DFT results

We ran PBEsol+DMFT on CoAg2SnTe4 in I-42m (remark: not the ground state) and found that its theoretical electronic band gap is 0.0 eV.